Simulation summary

Compound  Space group  Case  Theory  Result
H4GeNCl3  R3, No. 146  -  rev-vdW-DF2  elastic stiffness coefficient c33 8.83 GPa; elastic stiffness coefficient c44 10.08 GPa; ν_VRH 0.246
CuMo8  I4/mmm, No. 139  with the lattice vectors of TiMo8  DFT (r2SCAN)  elastic stiffness coefficient c33 405.6 GPa; elastic stiffness coefficient c44 74.07 GPa; ν_VRH 0.347; aggregate compressional wave velocity VP 5.789 km s⁻¹; vt (polycrystal) 2.800 km s⁻¹; Debye temperature from elastic constants 374.7 K
BaLaTi2S5  P4/mmm  -  DFT (PBEsol)  elastic stiffness coefficient c33 115.8 GPa; elastic stiffness coefficient c44 26.96 GPa; ν_VRH 0.280; aggregate compressional wave velocity VP 5.395 km s⁻¹; vt (polycrystal) 2.983 km s⁻¹; Debye temperature from elastic constants 357.9 K
TiWS2Se2  P-3m1, No. 164  -  rVV10  elastic stiffness coefficient c33 56.49 GPa; elastic stiffness coefficient c44 17.49 GPa; ν_VRH 0.227
ZrSe2  R-3m  -  r²SCAN+D3(BJ)  elastic stiffness coefficient c33 34.69 GPa; elastic stiffness coefficient c44 3.95 GPa; ν_VRH 0.282
CaPbTe2  P4/mmm, No. 123  -  hybrid DFT (HSE06)  elastic stiffness coefficient c33 98.39 GPa; elastic stiffness coefficient c44 15.09 GPa; ν_VRH 0.250; aggregate compressional wave velocity VP 3.454 km s⁻¹; vt (polycrystal) 1.995 km s⁻¹; Debye temperature from elastic constants 204.2 K
HfMn2As2  I4/mmm, No. 139  with the lattice vectors of HfMn2P2  hybrid DFT (HSE06)  elastic stiffness coefficient c33 511.5 GPa; elastic stiffness coefficient c44 108.3 GPa; ν_VRH 0.365; aggregate compressional wave velocity VP 6.423 km s⁻¹; vt (polycrystal) 2.962 km s⁻¹; Debye temperature from elastic constants 425.7 K
Ru2NiPtSi2  P4/mmm  -  hybrid DFT (HSE06)  elastic stiffness coefficient c33 386.1 GPa; elastic stiffness coefficient c44 99.05 GPa; ν_VRH 0.319; aggregate compressional wave velocity VP 5.754 km s⁻¹; vt (polycrystal) 2.966 km s⁻¹; Debye temperature from elastic constants 424.8 K
MoReGaC  P-3m1, No. 164  -  hybrid DFT (HSE06)  elastic stiffness coefficient c33 330.0 GPa; elastic stiffness coefficient c44 86.15 GPa; ν_VRH 0.405; aggregate compressional wave velocity VP 4.720 km s⁻¹; vt (polycrystal) 1.888 km s⁻¹; Debye temperature from elastic constants 270.4 K
Sc4Co3  R-3m, No. 166  with the lattice vectors of Sc4Ir3  DFT (PBEsol)  elastic stiffness coefficient c33 77.22 GPa; elastic stiffness coefficient c44 47.30 GPa; ν_VRH 0.294; aggregate compressional wave velocity VP 4.682 km s⁻¹; vt (polycrystal) 2.530 km s⁻¹; Debye temperature from elastic constants 319.7 K
LaAu4Al3  P4/mmm  -  DFT (r2SCAN)  elastic stiffness coefficient c33 170.3 GPa; elastic stiffness coefficient c44 26.64 GPa; ν_VRH 0.370; aggregate compressional wave velocity VP 3.670 km s⁻¹; vt (polycrystal) 1.669 km s⁻¹; Debye temperature from elastic constants 206.2 K
Hf5Ru3  P4/mmm, No. 123  with the lattice vectors of Ti5Ru3  DFT (PBEsol)  elastic stiffness coefficient c33 479.1 GPa; elastic stiffness coefficient c44 150.5 GPa; ν_VRH 0.321; aggregate compressional wave velocity VP 5.607 km s⁻¹; vt (polycrystal) 2.880 km s⁻¹; Debye temperature from elastic constants 392.9 K
AuPbTeF  P4/nmm, No. 129  with the lattice vectors of AgPbTeF  DFT (PBEsol)  elastic stiffness coefficient c33 61.78 GPa; elastic stiffness coefficient c44 21.55 GPa; ν_VRH 0.364; aggregate compressional wave velocity VP 2.828 km s⁻¹; vt (polycrystal) 1.308 km s⁻¹; Debye temperature from elastic constants 157.1 K
BaTa7O9  P4/mmm  -  HSEsol  elastic stiffness coefficient c33 432.9 GPa; elastic stiffness coefficient c44 127.2 GPa; ν_VRH 0.239; aggregate compressional wave velocity VP 6.203 km s⁻¹; vt (polycrystal) 3.633 km s⁻¹; Debye temperature from elastic constants 516.9 K
LaHfNbO6  P312, No. 149  -  DFT (PBEsol)  elastic stiffness coefficient c33 148.5 GPa; elastic stiffness coefficient c44 54.85 GPa; ν_VRH 0.327; aggregate compressional wave velocity VP 5.693 km s⁻¹; vt (polycrystal) 2.888 km s⁻¹; Debye temperature from elastic constants 399.6 K
HfTi3P2  I4mm  -  hybrid DFT (HSE06)  elastic stiffness coefficient c33 341.4 GPa; elastic stiffness coefficient c44 81.10 GPa; ν_VRH 0.274; aggregate compressional wave velocity VP 6.416 km s⁻¹; vt (polycrystal) 3.582 km s⁻¹; Debye temperature from elastic constants 478.6 K
LaAsS4  I41/a, No. 88  -  DFT (PBEsol)  elastic stiffness coefficient c33 87.44 GPa; elastic stiffness coefficient c44 21.21 GPa; ν_VRH 0.364; aggregate compressional wave velocity VP 4.683 km s⁻¹; vt (polycrystal) 2.163 km s⁻¹; Debye temperature from elastic constants 255.7 K
NaIrS2  P-3m1  -  hybrid DFT (HSE06)  elastic stiffness coefficient c33 102.8 GPa; elastic stiffness coefficient c44 28.10 GPa; ν_VRH 0.271; aggregate compressional wave velocity VP 4.638 km s⁻¹; vt (polycrystal) 2.600 km s⁻¹; Debye temperature from elastic constants 329.4 K
CaInCl3  R3m, No. 160  -  DFT (r2SCAN)  elastic stiffness coefficient c33 28.59 GPa; elastic stiffness coefficient c44 15.25 GPa; ν_VRH 0.294; aggregate compressional wave velocity VP 3.658 km s⁻¹; vt (polycrystal) 1.975 km s⁻¹; Debye temperature from elastic constants 207.5 K
MoZn5  P-62m, No. 189  -  hybrid DFT (HSE06)  elastic stiffness coefficient c33 217.9 GPa; elastic stiffness coefficient c44 64.23 GPa; ν_VRH 0.316; aggregate compressional wave velocity VP 4.559 km s⁻¹; vt (polycrystal) 2.364 km s⁻¹; Debye temperature from elastic constants 321.9 K
ordered Mg0.5Zn0.5Se  P-6m2, No. 187  -  DFT (r2SCAN)  elastic stiffness coefficient c33 66.92 GPa; elastic stiffness coefficient c44 26.82 GPa; ν_VRH 0.345; aggregate compressional wave velocity VP 4.333 km s⁻¹; vt (polycrystal) 2.108 km s⁻¹; Debye temperature from elastic constants 246.2 K
ordered Ba0.75Ca0.25Se  P4/mmm, No. 123  -  DFT (LDA)  elastic stiffness coefficient c33 109.4 GPa; elastic stiffness coefficient c44 17.04 GPa; ν_VRH 0.262; aggregate compressional wave velocity VP 4.026 km s⁻¹; vt (polycrystal) 2.287 km s⁻¹; Debye temperature from elastic constants 237.8 K
W3Si2  P4/mbm, No. 127  -  DFT (PBEsol)  elastic stiffness coefficient c33 335.2 GPa; elastic stiffness coefficient c44 166.1 GPa; ν_VRH 0.352; aggregate compressional wave velocity VP 5.196 km s⁻¹; vt (polycrystal) 2.483 km s⁻¹; Debye temperature from elastic constants 343.4 K
Ti3Pd5  P4/mmm, No. 123  -  DFT (PBEsol)  elastic stiffness coefficient c33 292.6 GPa; elastic stiffness coefficient c44 66.58 GPa; ν_VRH 0.388